DFT results

Crystal & Case & Functional & Remark & Intensity-weighted average harmonic wavenumber [cm^-1] \\
\hline
amorphous SiO$_{2}$ slab bearing 4.1 OH per square nanometer of surface & band of the bend of OH bonded to Si (mixed with the motion of the slab's own bonds; the 3rd highest in wavenumber of 3 such; 2 modes per cell) at the reacting site after the step O-H* + O-MoOCl3* → (O)2MoOCl2* + HCl (earlier: MoOCl4 binds at O-H and loses Cl as HCl), simulation cell of 1.5 nm² & r2SCAN+rVV10 & such values missed their lab check in r2SCAN+rVV10; one small patch, and a learned potential made the glass; the product may have lower forms & 858 \\